Computed values

crystal & space group & case & method & volume [Å³ per atom] \\
\hline
Sc$_{2}$Zr$_{3}$N$_{4}$ & P-3m1, #164 & - & LDA & 12.5 \\
HgCdSSe & P3m1, #156 & - & PBEsol & 26.9 \\
XeF$_{2}$ & I4/mmm, #139 & - & LDA & 18.5 \\
BaSrNb$_{4}$O$_{12}$ & P2/m, #10 & biaxially strained by +2.4% in the (100) plane & PBEsol & 13.7 \\
SbAs$_{7}$O$_{12}$ & P1, #1 & - & SevenNet-0+D3(BJ) (machine-learned potential) & 15.7 \\
Ru7Pt & Fmm2 & +1% uniaxial strain along [010] & PBEsol & 13.6 \\
TiPd2Ag4 & C2/m & at 10 GPa & PET-OMat-S (machine-learned potential) & 15.5 \\
RuCo6Ag3 & P3m1 & +1.2% uniaxial strain along [1-100] & PBEsol & 12.7 \\